We ran RPBE on C diffusion along the Σ13 (320)[001] symmetric tilt grain boundary in fcc Cu (remark: the same calculation in r2SCAN missed its lab check) and found that its migration barrier of the interstitial C (along [001]) is 0.65 eV and its migration barrier of the interstitial C (along [2-30]) is 1.10 eV.
When lattice diffusion of C in fcc Ir is calculated with RPBE (remark: the same calculation in r2SCAN missed its lab check), the migration barrier of the interstitial C is 1.49 eV.
We ran DFT-PBEsol on C diffusion along the coincidence interface of Ir(111) with Ta-terminated WC-type TaN(0001) (matched at 16:13 surface cells, rotated by 13.9°, TaN strained by 2.7% and 2.7%) (remark: the same calculation in r2SCAN missed its lab check; an idealized interface) and found that its migration barrier of the interstitial C (along [-101]) is 2.69 eV and its migration barrier of the interstitial C (along [1-21]) is 2.69 eV.
When C diffusion along the (20-21)[1-210] symmetric tilt grain boundary in hcp Ru is calculated with DFT-PBEsol (remark: the same calculation in r2SCAN missed its lab check), the migration barrier of the interstitial C (along [1-210]) is 0.97 eV and the migration barrier of the interstitial C (along [10-1-4]) is 2.76 eV.